DFT results

crystal	case	functional	remark	result
sulfur substituting for silicon at the Σ5 (310)[001] symmetric tilt grain boundary in fluorite CoSi2	one impurity atom per 0.89 nm²	r²SCAN	not checked against measurements	minimum segregation energy over all sites, relative to a substitutional site in bulk CoSi2 (negative if bound) -1.34 eV
Al substituting for Co at the coincidence interface of Si-terminated CoSi2(111) with Ta-terminated WC-type TaN(0001)	substitutional at the most loosely packed Co site, 0.86 nm² per solute, 7:12 supercell matching, rotation 10.9°, in-plane strain in TaN of -2.2% and -2.2%	r²SCAN	not checked against measurements; an idealized interface, with no sites tried inside the TaN	ΔE_seg from a substitutional site in bulk CoSi2 (negative = attractive) -1.00 eV